the reaction MoF6* → MoF5* + F* on Si-terminated tetragonal MoSi2(112) precovered with 7.3 F per nm², 1.24 nm² cell
functional: RPBE//rev-vdW-DF2
remark: the surface itself rearranges; the layer rearranges into a higher form than its reference, and a lower one may exist; may include a further rebuilding of the surface; the saddle is mainly another motion than the bond's breaking; the clean surface's value is doubtful
difference in gas-referenced transition-state energy between the covered and clean surfaces (covered − clean): 2.11 eV

elementary step H2* → 2 H* on the Al/Sc-terminated (111) surface of Al3Sc bearing 8.6 preadsorbed Cl per nm², 1.16 nm² cell
functional: optB88-vdW//rev-vdW-DF2
remark: the same calculation in rev-vdW-DF2 missed its lab check on clean surfaces' barriers; it binds differently on the clean surface
difference in gas-referenced transition-state energy between the covered and clean surfaces (covered − clean): 0.35 eV

the reaction N2H4* → 2 NH2* on Ru(10-15) precovered with 1.2 dmbd per nm², 1.69 nm² cell, dmbd: 2,3-dimethylbutadiene
functional: rev-vdW-DF2
remark: this method missed its lab check on clean surfaces' barriers; the clean surface's cell may differ in width
difference in gas-referenced transition-state energy between the covered and clean surfaces (covered − clean): 0.31 eV

the reaction HCHO* → HCO* + H* on Rh(111) precovered with 1.3 hfac per nm², 1.57 nm² cell, hfac: hexafluoroacetylacetonate
functional: optB88-vdW//rev-vdW-DF2
remark: the same calculation in rev-vdW-DF2 missed its lab check on clean surfaces' barriers; the clean surface's cell may differ in width
difference in gas-referenced transition-state energy between the covered and clean surfaces (covered − clean): -0.09 eV

dissociation of adsorbed MoCl5 into adsorbed MoCl4 and Cl on NH-precovered Mo(321) (10.8 NH per nm²), 1.11 nm² cell
functional: r2SCAN+rVV10//rev-vdW-DF2
remark: the same calculation in rev-vdW-DF2 missed its lab check on clean surfaces' barriers; the saddle has no imaginary mode on a rigid slab; the layer rearranges into a higher form than its reference, and a lower one may exist; the clean surface's value is doubtful
difference in gas-referenced transition-state energy between the covered and clean surfaces (covered − clean): 3.54 eV

the reaction Ir(C2H4)2(Cp)* → Ir(C2H4)2* + (Cp)* on Ir(111) precovered with 3.7 NH per nm², 1.61 nm² cell
functional: r2SCAN+rVV10//rev-vdW-DF2
remark: the same calculation in rev-vdW-DF2 missed its lab check on clean surfaces' barriers; the layer has a lower arrangement that the search missed; the search may have missed a lower arrangement of the layer; a lower path, on which other bonds change too, may exist; the clean surface's value is doubtful; the saddle is mainly another motion than the bond's breaking; it binds differently on the clean surface
difference in gas-referenced transition-state energy between the covered and clean surfaces (covered − clean): 1.30 eV

the reaction TaBr5* → TaBr4* + Br* on Si-terminated TaSi2(10-12) precovered with 13.8 H per nm², 1.53 nm² cell
functional: r2SCAN+rVV10//rev-vdW-DF2
remark: the same calculation in rev-vdW-DF2 missed its lab check on clean surfaces' barriers; it binds differently on the clean surface
difference in gas-referenced transition-state energy between the covered and clean surfaces (covered − clean): 1.55 eV

Ti(CH3)Cl3* → Ti(CH2)Cl3* + H* on Al-terminated Al3Ti(110) with 17.1 Al/nm² preadsorbed, 1.4 nm² cell
functional: optB88-vdW//rev-vdW-DF2
remark: the same calculation in rev-vdW-DF2 missed its lab check on clean surfaces' barriers; the clean surface was searched harder than the layer; DFT didn't follow the whole path
difference in gas-referenced transition-state energy between the covered and clean surfaces (covered − clean): 0.75 eV

Si2Cl6(ads) → SiCl2SiCl3(ads) + Cl(ads) on Mo3Si(110) (Si termination, Br precoverage 5.9 nm⁻²), 1.35 nm² cell
functional: optB88-vdW//rev-vdW-DF2
remark: the same calculation in rev-vdW-DF2 missed its lab check on clean surfaces' barriers; DFT didn't follow the whole path; it binds differently on the clean surface; the clean surface's value is doubtful
difference in gas-referenced transition-state energy between the covered and clean surfaces (covered − clean): 1.33 eV

the reaction Ru(Me-amd)2(CO)2* → Ru(Me-amd)(CO)2* + Me-amd* on Al-terminated RuAl(100) precovered with 4.3 C2H5 per nm², 1.61 nm² cell, Me-amd: N,N'-dimethylacetamidinate
functional: RPBE//rev-vdW-DF2
remark: the barrier may be too high, as the path starts above the reactants' lowest state; only an estimate, as no saddle converged; it binds differently on the clean surface; the clean surface's value is doubtful
difference in gas-referenced transition-state energy between the covered and clean surfaces (covered − clean): 3.59 eV

dissociative step Si2Cl6* → 2 SiCl3* on the Si-terminated NbSi2(10-12) slab precovered to 7.8 Cl nm⁻², 1.53 nm² cell
functional: rev-vdW-DF2
remark: this method missed its lab check on clean surfaces' barriers; the surface itself rearranges; counts from the reactant's rearranged layer; the top may be too high, as its layer is in a higher form than the reactant's; the clean surface's value is doubtful; only an estimate, as no saddle converged
difference in gas-referenced transition-state energy between the covered and clean surfaces (covered − clean): 4.01 eV

reaction PtCl2(CO)2* → PtCl2(CO)* + CO* on Si-terminated PtSi(011) (axes b < a < c) precovered with 3.8 CH3 per nm², 1.58 nm² cell
functional: rev-vdW-DF2
remark: this method missed its lab check on clean surfaces' barriers; only an estimate, as no saddle converged; the clean surface's value is doubtful; further bonds break past the saddle
difference in gas-referenced transition-state energy between the covered and clean surfaces (covered − clean): 0.09 eV